Computed values

Task: estimate the r2SCAN result for Zr₂Pt₂BeSi (Pmn2₁) (NM calculation).
Answer: formation energy per atom -1.06 eV atom⁻¹

Task: estimate the PBE result for ordered Cs₀.₇₅Li₀.₂₅Au (I4̄3m).
Answer: formation energy per atom -0.22 eV atom⁻¹

Task: estimate the r2SCAN result for ThAuSi (P6₃/mmc).
Answer: formation energy per atom -0.84 eV atom⁻¹

Task: estimate the r2SCAN+rVV10 result for ordered K₀.₅Na₀.₅Se (P6₃/mmc).
Answer: formation energy per atom -1.03 eV atom⁻¹